Simulation summary

SrLa in R-3m / MS2 / D(E) averaged from about 0.2 eV below to about 0.2 eV above E_F: 1.717 states/eV per atom / average Fermi velocity: 2.601 10⁵ m/s
LaPb3 in Pm-3m / PET-OMat-S (machine-learned potential) / G_VRH: 17.79 GPa / Young's modulus (Voigt–Reuss–Hill average): 47.06 GPa / elastic constant C11: 64.54 GPa / elastic constant C12: 34.15 GPa / elastic constant C44: 19.76 GPa
Co3NiSi4 in R3, +1.2% uniaxial strain along [0001] / PBE / D(E) averaged from about 0.2 eV below to about 0.2 eV above E_F: 0.391 states/eV per atom
Hf3ZrO8 in I-42m, constrained to the Hf3TiO8 lattice / PBE (remark: doubtful) / directionally averaged hole effective mass (harmonic mean): 1.240 m_0
InTaAs2Cl2 in Pm / optB88-vdW / volume: 26.8 A^3/atom
ZrTi3O8 in Pm / MACE-MPA-0 (machine-learned potential) (remark: doubtful) / volume: 18.4 A^3/atom
alpha-MoSi2 in I4/mmm, (110) biaxial strain, ε_∥ = +2%, ε_⊥ = 0 / optB86b-vdW / D(E) averaged from about 0.2 eV below to about 0.2 eV above E_F: 0.096 states/eV per atom
MoReS4 in P-6m2 / r2SCAN (remark: doubtful: it includes the strain energy of another functional's geometry) / enthalpy of formation: -0.63 eV atom⁻¹